the reaction Al(CH3)2Cl2* → Al(CH3)Cl2* + CH3* on Al-terminated D023-ZrAl3(110)
functional: optB88-vdW//rev-vdW-DF2
remark: this method puts whole depositions too far uphill
reaction energy relative to isolated adsorbed species, without coadsorbate interactions: -0.33 eV

ScCl3_ad on the Al3Sc(111) facet terminated by both Al and Sc and already bearing C2H5 at a surface density of 5.2 nm⁻², cell cross-section 1.16 nm^2
functional: r²SCAN+rVV10//rev-vdW-DF2
remark: the same calculation in rev-vdW-DF2 missed its lab check on clean surfaces
binding energy to the surface (negative if bound): -1.35 eV

melt-quenched amorphous InGaZnO4 (quench rate 3 K/ps), Zn atom (bonded to 4 O; 3.96 Å from the defect) at an O vacancy with one H 2.9 Å away (charge -1; as H on metal; the missing O was bonded to 3 In; the metals nearest to the vacant site are In at 1.9 Å, In at 1.9 Å, In at 2.0 Å, Zn at 2.9 Å and Ga at 3.5 Å)
functional: LAK on r²SCAN geometries
remark: such values missed their lab check; a learned potential made the glass; metals trap two of the electrons, and in HSE06 such forms are almost never as stable as charge +1; includes a lasting rearrangement of the glass
C_Q(⁶⁷Zn): 20.3 MHz

dissociation of adsorbed AlCl3 into adsorbed AlCl2 and Cl on CH2CHCH2-precovered Al/Ni-terminated NiAl(110) (3.2 CH2CHCH2/nm²), cell cross-section 0.94 nm^2
functional: rev-vdW-DF2
remark: the surface itself rearranges
r(Al···Cl) of the scissile bond in the transition structure: 3.06 Å
magnitude of the TS imaginary frequency with the slab atoms held fixed: 86 1/cm
net Bader charge of the adsorbate at the transition state: -0.17 e
ZPE(TS) − ZPE(reactant state): -0.01 eV

RhSi in Pnma, C atoms dispersed at random in the lattice interstices, N_defects/N_sites = 6.0/100
functional: r²SCAN on PBEsol geometries
remark: the interstitials may not be on their most stable site; a cell changed shape, which a film might not allow
DOS at EF: 0.27 states/(eV atom)

Cu replacing Ni at the (111) twin boundary in NiSi with the MnP structure, 1.14 nm² per solute atom
functional: GGA-PBEsol
remark: not checked against measurements
minimum segregation energy over all sites, relative to a substitutional site in bulk NiSi (negative if bound): -0.52 eV

Cr at the Σ3 (112)[1-10] symmetric tilt grain boundary in fcc Cu, one solute atom per 0.63 nm²
functional: r²SCAN
remark: not checked against measurements
energy change on moving the solute from a substitutional site in bulk Cu to its most stable site on either fracture surface: -0.14 eV

amorphous ternary oxide containing gallium and zinc in a mole ratio of 2 to 1, Ga atom (with a share of the trapped electrons; neighbours O at 1.88, 1.89 and 2.01 Å; nearest metal Zn at 2.39 Å; 3.34 Å from the defect) at interstitial H (charge -1; as a hydroxyl; nearest metals Ga at 2.5 Å, Zn at 2.6 Å, Ga at 2.7 Å, Zn at 2.7 Å and Zn at 2.9 Å)
functional: HSE06 ΔSCF on r²SCAN geometries
remark: not checked against measurements; a learned potential made the glass; metals trap two of the electrons; includes a lasting rearrangement of the glass; without the cell's charged background, about 0.2 eV higher per unit of positive charge
Ga 2p core-level binding energy shift relative to the Ga average in the defect-free film: -0.92 eV

hydroxylated bixbyite Y2O3(111) slab with 3.1 OH_br per nm² plus 4.1 adsorbed HCl per nm², removal of one surface atom as H2O(g), 1.94 nm^2 surface supercell
functional: RPBE//r²SCAN+rVV10
remark: not checked against measurements; a rebuilt layer, which a real surface needn't reach; an upper bound
energy of removal at the most favourable site found, using surface ligands where any are needed: 0.34 eV

4H-SiC in P63mc, B on Si's site next to Be on Si's site, 4H polytype, charge 0, spin 1/2, on the hexagonal site of Si and the hexagonal site of Si, about C1 symmetry, nucleus: Si with 4 C at 1.87 to 1.90 Å, 1.87 Å from the atom with the most spin
functional: DD-PBE0 on HSE06 geometries
remark: the cell is far too small for this state; the isotropic part lacks core polarization
²⁹Si isotropic hyperfine coupling constant: 8.78 MHz
axial spin-dipolar term b of the ²⁹Si A-tensor (A∥ = a_iso + 2b): -0.50 MHz

thermal ALD of TiSi2 on Si/Ti-terminated C54-TiSi2(131) (axes a < b < c) from TiCpCl3, then SiH2I2, doses: 10 Pa for 2 s then 100 Pa for 10 s, with 5 s purges
functional: a mean-field microkinetic model on rev-vdW-DF2 (worse than guessing on published processes)
remark: this model missed its lab check; the model has no sink for the precursor's carbon, so any that stays limits growth; some by-products' volatility is assumed; saturation is unsure, as dense layers rebuild the surface; no growth of TiSi2, with solid C favoured; that may be false, as this functional puts deposition too far uphill
net growth per cycle (GPC) of Si at 400 °C: 0.00 atoms/nm²
net growth per cycle (GPC) of Ti at 400 °C: 0.00 atoms/nm²

Os in P63/mmc, Pt migration by the vacancy mechanism, on Os's site, paired with a vacancy of Os
functional: r²SCAN
Bader atomic charge of platinum in the transition-state configuration: -0.47 e
local magnetic moment on Pt in the transition state: 0 μ_B
relaxation volume ΔV_rel at the transition state: 0.2 Å^3
shortest Pt-Os interatomic distance at the saddle point: 2.69 Å

Al2=O• dangling bond near the a-Al2O3/1L WSe2 interface, 1.3 Å into the amorphous Al2O3 from interface 1, total charge 0, reaction: O-H + H′2 → O-H′ + HH′
functional: r²SCAN+rVV10
remark: one path at one site in one model; not checked against measurements
relative energy of the initial configuration (zero: neutral passivated defect alone + gaseous H2): 0.39 eV
energy of the activated complex (ref. charge-neutral passivated site alone and free H2): 1.18 eV
product-state energy referenced to the isolated neutral passivated defect and gaseous H2: 0.39 eV

ordered Hf0.5Zr0.5O2 in Pc, Au_Hf center, polar orthorhombic phase, Hf and Zr in alternate (001) planes, charge 0, spin 1/2, about C1 symmetry, nucleus: Zr with 7 O at 2.02 to 2.26 Å, 2.13 Å from the atom with the most spin
functional: HSE
remark: not checked against measurements
CQ(⁹¹Zr): -31.2 MHz
asymmetry of the EFG tensor: 0.78

hydroxylated α-cristobalite SiO2(101) (single silanols, 4.9 OH/nm²), reaction O-SiH2(NEt2)* + H2 → O-SiH3* + HNEt2 (co-reactant's ligand exchange; following O-H* + SiH2(NEt2)2 → O-SiH2(NEt2)* + HNEt2; the grafted Si is bonded to one O of the surface), slab area 1.63 nm² per cell
functional: r²SCAN+rVV10
remark: this method missed its lab check on barriers; a lower path may exist
activation energy Ea measured from the adsorbed state: 1.86 eV
ΔETS (vs. separated reactants): 1.81 eV
backward activation energy from the adsorbed product complex: 1.43 eV
effective barrier with desorption included (largest climb from any state to a later one along the reaction path): 1.86 eV

rutile-structured TiO2 with Sb-for-Ti substitutions and Ti vacancies (4 and 1, respectively, per 12 f.u.), lowest-energy config. found, stress = 0, s.g. Pmm2
functional: DD-PBE0 on r²SCAN+rVV10 geometries
remark: not checked against measurements; the rutile cell can't hold a distortion that may lower it
computed band gap: 3.49 eV

gaseous OsF6, name: osmium hexafluoride
functional: G0W0@ωB97X-D3(BJ)//ωB97X-D3(BJ)
remark: not checked against measurements
vertical ionization energy from occupied level 7 (counted from the HOMO, degenerate levels as one): 18.6 eV
vertical ionization energy from occupied level 8 (counted from the HOMO, degenerate levels as one): 18.8 eV
vertical ionization energy from occupied level 9 (counted from the HOMO, degenerate levels as one): 19.2 eV
vertical ionization energy from occupied level 10 (counted from the HOMO, degenerate levels as one): 19.7 eV
vertical ionization energy from occupied level 11 (counted from the HOMO, degenerate levels as one): 20.0 eV
vertical ionization energy from occupied level 12 (counted from the HOMO, degenerate levels as one): 20.3 eV

amorphous 2:1:3 indium-gallium-zinc oxide, O atom (bonded to 2 In and 1 Ga at 1.86 to 2.22 Å), quenched sample no. 4, free of defects
functional: HSE06 on r²SCAN geometries
remark: such values missed their lab check; a learned potential made the glass
C_Q (e²qQ/h) of ¹⁷O: 4.03 MHz

ZrO2 (polar orthorhombic Pca2₁) doped with In on 6.25% of the cation sublattice and charge-balanced by vacancies on 1.56% of O sites, (001)-oriented film at +2% epitaxial strain, biaxial, one Zr30In2O63 special quasirandom structure, uniform switching through the Pbcm phase, oxygen ions passing through the cation planes
functional: r²SCAN+rVV10
volume per cation at the transition state: 34.02 Å^3
computed band gap (at the transition state): 3.53 eV

surface reaction Si3H8* → SiH3SiH2SiH2* + H* on silicon-terminated tetragonal MoSi2(112) precovered with 1.8 C6H6/nm², cell cross-section 1.65 nm^2
functional: harmonic transition-state theory on r²SCAN+rVV10//rev-vdW-DF2
remark: the same calculation in rev-vdW-DF2 missed its lab check on clean surfaces' barriers; any barrier to entering the layer is left out
log10 of the reactive sticking probability at 300 °C, assuming no blocking by the layer: -5.4

amorphous 2:1:2 indium-gallium-zinc oxide, O atom (bonded to 1 Ga and 2 Zn; to 1 In, 1 Ga and 1 Zn without the defect; 3.29 Å from the defect) at interstitial H (charge -1; as a hydroxyl; nearest metals Zn at 2.4 Å, In at 2.5 Å, Zn at 2.7 Å, In at 2.9 Å and In at 3.0 Å)
functional: r²SCAN
remark: not checked against measurements; a learned potential made the glass; it may ionize in a larger cell; metals trap two of the electrons, and in HSE06 such forms are almost never as stable as charge +1; without the cell's charged background, about 0.2 eV higher per unit of positive charge; with the core hole its sign may differ
initial-state ΔBE(O 1s) vs. the O mean in the defect-free film: -0.20 eV
initial-state oxygen 1s core-electron binding energy minus that of the same atom without the defect: -0.33 eV

amorphous 3:2:1 indium-gallium-zinc oxide, 102 O atoms, quenched sample no. 3, free of defects
functional: r²SCAN
remark: not checked against measurements; a learned potential made the glass
initial-state O 1s core-electron binding energy (CEBE) relative to the mean of all O atoms, averaged across the 20 with bonds to 2 In and 1 Ga: -0.13 eV
initial-state O 1s core-electron binding energy (CEBE) relative to the mean of all O atoms, averaged across the 10 with bonds to 2 In and 2 Ga: 0.41 eV
mean O 1s core-level binding-energy shift for the 12 sites with 2 In, 1 Ga and 1 Zn nearest neighbors (initial state, relative to the mean of all O sites): -0.05 eV
initial-state O 1s core-electron binding energy (CEBE) relative to the mean of all O atoms, averaged across the 3 with bonds to 2 In and 1 Zn: -0.20 eV
initial-state O 1s core-level shift (CLS) from the mean binding energy of all O sites, averaged over the 5 with 3 In nearest neighbours: -0.31 eV
initial-state O 1s core-electron binding energy (CEBE) relative to the mean of all O atoms, averaged across the 9 with bonds to 3 In and 1 Ga: 0.03 eV

bare Ta(110) facet, reaction NH3 → NH2* + H* (dissociative adsorption), periodic surface cell, 1.23 nm²
functional: rev-vdW-DF2//r²SCAN+rVV10
remark: r2SCAN+rVV10 missed its lab check on barriers
Ea from the adsorbed state: 0.67 eV
energy of the transition state above the separated reactants: -0.40 eV
reverse barrier: 1.95 eV

AlN(0001) with 75% F coverage relative to the top-layer Al sites, surface Al atom (bonded to 3 N, and to N of the adsorbate; 1.7 Å below the adsorbate-free surface's top heavy atom) beside intact adsorbed pyridine, θ = 1.00 nm⁻²
functional: r²SCAN ΔSCF on r²SCAN+rVV10 geometries
remark: its lab check passed, but had no case like this; the slab has an unscreened polarization field; the slab's own field lowers the top's lines by roughly 0.55 eV against the substrate's; its calibration, in a metal, may not carry over; a bond of the surface opens
Al 2p3/2 core ionization energy (relative to the vacuum level of the surface with no adsorbate, calibrated using one experimental peak): 80.05 eV